Relaxed structures from a DFT study of the reaction O-Ti(NMe2)3* + H2O → O-Ti(NMe2)2(OH)* + HNMe2 (co-reactant's ligand exchange; following O-H* + Ti(NMe2)4 → O-Ti(NMe2)3* + HNMe2; the grafted Ti is bonded to two O and one OH of the surface) on amorphous Ta2O5 with 4.7 OH per nm²

They can include metastable forms and reference structures, such as a clean host or a free molecule. Learned potentials proposed many of the starting structures, and made any amorphous part.

A slab (C4H24N2O67Ta24Ti), relaxed in r2SCAN+rVV10 with the first 49 atoms held:
122
Lattice="11.1278 0 0 -0.443 11.4116 0 0 0 30" pbc="T T F"
H 3.724 9.519 6
H 2.882 7.387 6.176
O 2.842 9.295 6.318
O 2.924 6.495 6.567
H 0.595 9.244 6.573
H 1.854 0.684 7.546
O 0.745 9.534 7.479
H 6.773 5.905 7.679
O 9.882 7.999 7.74
O 7.698 6.181 7.752
O 4.599 10.292 7.785
O 2.536 0.328 8.125
O 4.84 5.154 8.054
Ta 2.679 9.712 8.248
Ta 3.183 6.081 8.387
O 7.596 0.341 8.471
O 9.711 10.951 8.577
H 5.228 4.592 8.747
O 1.61 5.16 8.701
O 10.525 2.332 8.774
O 10.202 5.142 8.752
Ta 9.133 6.652 8.841
O 3.209 7.957 8.753
Ta 5.841 0.005 9.033
O 1.934 2.64 8.963
Ta 10.502 9.309 9.037
O 4.866 1.625 9.154
Ta 9.224 1.087 9.33
Ta 0.372 3.85 9.551
O 7.918 2.576 9.663
O 1.227 9.526 9.707
Ta 3.028 1.444 9.814
O 8.508 8.423 9.819
O 3.427 10.754 9.916
O -0.254 7.551 10.128
O 3.652 5.792 10.381
O 8.093 5.994 10.474
O 5.946 4.169 10.618
O 5.814 10.594 10.649
Ta 7.89 4.029 10.814
O 9.86 3.814 10.904
O 9.649 0.663 11.041
O 5.704 8.032 10.97
O 10.435 9.963 11.014
O 1.763 1.004 11.234
O 3.557 2.826 11.165
O 1.224 3.877 11.188
Ta 7.494 7.897 11.373
O 2.809 8.551 11.393
Ta 4.329 4.622 11.562
Ta 0.796 8.417 11.564
Ta 4.367 9.519 11.565
Ta -0.233 11.401 12.232
O -0.041 2.027 12.529
O 1.279 6.793 12.473
O 7.71 9.376 12.483
O 3.779 11.143 12.528
O 8.001 3.511 12.586
Ta 1.949 2.713 12.702
O 10.223 8.074 12.721
O 0.993 9.991 12.716
O 5.348 5.573 12.88
Ta 10.041 3.575 12.972
O 2.92 4.588 12.965
O 9.973 5.415 12.97
O 7.697 6.797 12.988
O 4.86 8.948 13.336
O 3.58 2.243 13.636
O 9.666 11.115 13.696
O 1.594 0.883 13.785
O 0.782 3.902 13.837
Ta 3.439 0.359 14.073
Ta 1.745 5.808 14.083
Ta 9.646 6.981 14.076
Ta 8.17 10.142 14.205
O 6.624 11.199 14.208
Ta 6.498 5.938 14.33
O 3.05 7.102 14.472
O 9.401 3.097 14.724
O 0.132 6.619 14.937
O 8.651 8.431 14.945
O 2.803 9.992 14.938
Ta 4.061 8.621 15.039
O 8.317 5.617 15.144
O 6.242 4.237 15.169
O 5.72 7.213 15.362
O 4.719 0.714 15.48
Ta 7.95 3.637 15.791
O 2.26 5.092 15.843
Ta 6.433 0.17 16.086
O 7.297 1.921 16.109
H 1.795 4.34 16.219
O 5.292 9.634 16.204
O 7.904 10.608 16.195
H 7.922 9.844 16.833
H 4.397 5.283 16.96
H 3.274 6.996 16.968
O 3.718 7.857 16.956
H 8.077 7.802 17.126
O 8.446 4.074 17.565
Ti 5.644 8.11 17.648
O 7.494 8.408 17.599
H 5.455 4.268 17.936
C 4.838 5.177 17.949
O 6.327 0.145 17.964
H 8.43 3.423 18.273
N 5.629 6.327 18.326
H 5.703 10.694 18.455
H 4.026 4.999 18.671
H 3.298 9.473 18.77
N 5.347 9.243 19.205
H 6.999 5.177 19.424
C 6.378 6.074 19.542
C 3.976 9.529 19.62
H 7.043 6.904 19.777
H 7.298 9.218 19.973
H 3.913 10.538 20.047
C 6.278 9.389 20.314
H 5.708 5.911 20.398
H 3.636 8.817 20.383
H 6.217 10.405 20.725
H 6.05 8.689 21.128

A slab (C4H24N2O67Ta24Ti), relaxed in r2SCAN+rVV10 with the first 49 atoms held:
122
Lattice="11.1278 0 0 -0.443 11.4116 0 0 0 30" pbc="T T F"
H 3.724 9.519 6
H 2.882 7.387 6.176
O 2.842 9.295 6.318
O 2.924 6.495 6.567
H 0.595 9.244 6.573
H 1.854 0.684 7.546
O 0.745 9.534 7.479
H 6.773 5.905 7.679
O 9.882 7.999 7.74
O 7.698 6.181 7.752
O 4.599 10.292 7.785
O 2.536 0.328 8.125
O 4.84 5.154 8.054
Ta 2.679 9.712 8.248
Ta 3.183 6.081 8.387
O 7.596 0.341 8.471
O 9.711 10.951 8.577
H 5.228 4.592 8.747
O 1.61 5.16 8.701
O 10.525 2.332 8.774
O 10.202 5.142 8.752
Ta 9.133 6.652 8.841
O 3.209 7.957 8.753
Ta 5.841 0.005 9.033
O 1.934 2.64 8.963
Ta 10.502 9.309 9.037
O 4.866 1.625 9.154
Ta 9.224 1.087 9.33
Ta 0.372 3.85 9.551
O 7.918 2.576 9.663
O 1.227 9.526 9.707
Ta 3.028 1.444 9.814
O 8.508 8.423 9.819
O 3.427 10.754 9.916
O -0.254 7.551 10.128
O 3.652 5.792 10.381
O 8.093 5.994 10.474
O 5.946 4.169 10.618
O 5.814 10.594 10.649
Ta 7.89 4.029 10.814
O 9.86 3.814 10.904
O 9.649 0.663 11.041
O 5.704 8.032 10.97
O 10.435 9.963 11.014
O 1.763 1.004 11.234
O 3.557 2.826 11.165
O 1.224 3.877 11.188
Ta 7.494 7.897 11.373
O 2.809 8.551 11.393
Ta 4.33 4.613 11.554
Ta 0.796 8.416 11.57
Ta 4.316 9.595 11.619
Ta -0.2 11.409 12.197
O -0.052 2.037 12.5
O 1.283 6.804 12.492
O 7.711 9.396 12.482
O 8.008 3.548 12.597
Ta 1.95 2.703 12.708
O 10.201 8.082 12.713
O 0.977 9.967 12.735
O 3.652 11.049 12.692
O 10.01 5.424 12.941
O 5.393 5.477 12.897
Ta 10.057 3.583 12.965
O 2.94 4.583 12.977
O 7.694 6.794 12.998
O 4.914 8.932 13.35
O 1.582 0.887 13.685
O 3.557 2.248 13.726
O 9.763 11.091 13.709
O 0.8 3.895 13.835
Ta 1.805 5.827 14.083
Ta 9.662 6.962 14.071
Ta 8.274 10.12 14.158
O 6.875 11.379 14.229
Ta 3.366 0.421 14.313
Ta 6.569 5.823 14.321
O 3.146 7.076 14.431
O 9.439 3.06 14.716
O 0.156 6.636 14.922
O 8.697 8.425 14.967
O 8.383 5.589 15.13
Ta 4.343 8.465 15.086
O 2.966 9.929 15.106
O 6.352 4.12 15.181
O 5.741 7.064 15.37
O 4.934 0.765 15.451
H 0.033 11.15 15.705
H 0.489 1.49 15.793
Ta 8.043 3.568 15.859
O 2.187 5.175 15.9
Ta 6.575 0.11 16.04
H 0.365 8.775 16.121
O 5.471 9.713 16.064
O 8.089 10.599 16.196
C 0.861 0.581 16.277
N 2.335 0.565 16.315
O 7.483 1.88 16.339
H 1.554 4.6 16.338
H 2.482 2.666 16.574
H 8.171 9.848 16.791
O 3.366 8.177 16.897
H 2.834 7.373 16.967
C 2.758 1.743 17.099
Ti 2.559 10.086 17.104
H 3.833 1.752 17.246
C 0.036 8.841 17.162
H 10.2 9.363 17.174
H 0.456 0.532 17.293
H -0.118 7.811 17.513
O 8.604 4.177 17.57
H 8.825 5.102 17.705
O 6.451 0.109 18.022
N 1.008 9.535 17.968
H 2.27 1.739 18.08
O 3.563 10.71 18.398
H 4.511 11.013 18.428
H 6.869 0.821 18.513
C 0.641 9.682 19.357
H -0.292 10.255 19.451
H 0.476 8.701 19.822
H 1.429 10.198 19.901

A slab (C4H24N2O67Ta24Ti), relaxed in r2SCAN+rVV10 with the first 49 atoms held:
122
Lattice="11.1278 0 0 -0.443 11.4116 0 0 0 30" pbc="T T F"
H 3.724 9.519 6
H 2.882 7.387 6.176
O 2.842 9.295 6.318
O 2.924 6.495 6.567
H 0.595 9.244 6.573
H 1.854 0.684 7.546
O 0.745 9.534 7.479
H 6.773 5.905 7.679
O 9.882 7.999 7.74
O 7.698 6.181 7.752
O 4.599 10.292 7.785
O 2.536 0.328 8.125
O 4.84 5.154 8.054
Ta 2.679 9.712 8.248
Ta 3.183 6.081 8.387
O 7.596 0.341 8.471
O 9.711 10.951 8.577
H 5.228 4.592 8.747
O 1.61 5.16 8.701
O 10.525 2.332 8.774
O 10.202 5.142 8.752
Ta 9.133 6.652 8.841
O 3.209 7.957 8.753
Ta 5.841 0.005 9.033
O 1.934 2.64 8.963
Ta 10.502 9.309 9.037
O 4.866 1.625 9.154
Ta 9.224 1.087 9.33
Ta 0.372 3.85 9.551
O 7.918 2.576 9.663
O 1.227 9.526 9.707
Ta 3.028 1.444 9.814
O 8.508 8.423 9.819
O 3.427 10.754 9.916
O -0.254 7.551 10.128
O 3.652 5.792 10.381
O 8.093 5.994 10.474
O 5.946 4.169 10.618
O 5.814 10.594 10.649
Ta 7.89 4.029 10.814
O 9.86 3.814 10.904
O 9.649 0.663 11.041
O 5.704 8.032 10.97
O 10.435 9.963 11.014
O 1.763 1.004 11.234
O 3.557 2.826 11.165
O 1.224 3.877 11.188
Ta 7.494 7.897 11.373
O 2.809 8.551 11.393
Ta 4.336 4.611 11.548
Ta 0.812 8.481 11.523
Ta 4.383 9.507 11.615
Ta 0.212 0.018 12.229
O 1.255 6.731 12.314
O -0.044 2.041 12.54
O 7.723 9.386 12.478
O 3.769 11.16 12.533
O 8.01 3.55 12.598
Ta 1.96 2.7 12.721
O 1.014 10.018 12.698
O 10.292 8.088 12.759
O 5.396 5.526 12.852
Ta 10.053 3.6 12.985
O 2.947 4.577 12.98
O 10.024 5.439 12.972
O 7.745 6.814 12.986
O 4.82 8.943 13.344
O 3.555 2.223 13.655
O 9.69 11.11 13.695
O 1.576 0.87 13.782
O 0.816 3.915 13.864
Ta 1.718 5.88 13.873
Ta 3.416 0.303 14.091
Ta 9.662 7.001 14.1
Ta 8.184 10.155 14.188
O 6.697 11.281 14.219
Ta 6.528 5.917 14.305
O 3.026 7.091 14.308
O 9.413 3.113 14.727
O 0.182 6.611 14.926
O 8.679 8.461 14.966
O 2.829 9.972 14.968
O 8.352 5.624 15.132
O 6.258 4.254 15.224
O 5.681 7.191 15.238
Ta 4.098 8.554 15.172
O 4.708 0.748 15.478
Ta 7.962 3.633 15.819
O 2.337 5.263 15.986
Ta 6.401 0.163 16.075
O 5.314 9.736 16.053
O 7.318 1.937 16.155
O 7.964 10.683 16.19
H 2.721 6.085 16.381
H 1.603 4.991 16.548
O 3.499 7.715 16.841
H 8.212 10.066 16.883
H 6.608 8.473 17.428
O 8.472 4.115 17.587
H 7.46 6.942 17.64
O 6.308 0.164 17.976
C 6.93 7.743 18.173
H 8.359 3.493 18.311
H 5.392 10.896 18.497
H 3.248 5.308 18.566
Ti 4.078 7.957 18.578
H 3.382 10.317 18.704
N 5.791 7.225 18.91
H 7.645 8.225 18.857
H 1.557 5.532 19.084
O 4.085 9.758 19.054
H 6.611 5.322 19.287
C 2.609 5.656 19.384
N 2.907 7.03 19.727
C 6.167 6.172 19.825
H 2.788 4.988 20.237
H 5.302 5.82 20.386
H 6.919 6.529 20.544
H 1.087 7.465 20.698
C 2.171 7.512 20.872
H 2.441 8.546 21.086
H 2.388 6.908 21.763
